Simulation summary

At the HSE level, Na4 S3 Se3 Zr2 [#8] shows a theoretical band-gap energy of 1.9 eV.
According to GGA-PBEsol, NaZnCdGaO4 [I-4] has a theoretical band-gap energy of 1.1 eV.
At the r2SCAN+D3(BJ) level, Se6 Sn1 Ta1 Ti1 [#156] shows a length of lattice vector a of 3.625 Å, a c of 18.50 Å, a calculated density of 6.476 g/cm3, an average nearest-neighbor distance ⟨dNN⟩ of 2.614 Å, a shortest Ta nearest-neighbour distance of 2.617 Å and a maximum first-shell Ta–neighbour separation r_max of 2.619 Å.
At the PET-OMAD-S (machine-learned potential) level, Al3 Au1 Sr1 [#107] shows a heat of formation of -0.5 eV per atom.
According to r²SCAN, wurtzite AlP ((0001)-plane biaxial strain: +1.6%) has an E(ε) − E(0) of 6.578 meV per atom and an average in-plane stress (tensile positive) of 3.151 GPa.
According to GGA-PBEsol, Mn1 Pd5 [#123] (remark: not the ground state) has an incompressibility of 185 GPa.
At the PET-OMAD-S (machine-learned potential) level, Be1 Cd1 P4 Si2 [#82] shows a volume of 19 Å³/atom.
According to MACE-MPA-0 (machine-learned potential), cubic perovskite BaSiO3 has a lowest zone-centre optic mode frequency (negative when imaginary) of -198.7 cm^-1.